compound & space group & functional & per-atom electron population of the occupied Ge(4s) states & occupied Ge 4s band centre relative to E$_F$ [eV] & per-atom electron population of the occupied Ge(4p) states & occupied Ge 4p band centre relative to E$_F$ [eV] \\
\hline
Fe3SnGe2 & P6/mmm & r2SCAN & 1.5 & -9.31 & 2.9 & -3.98 \\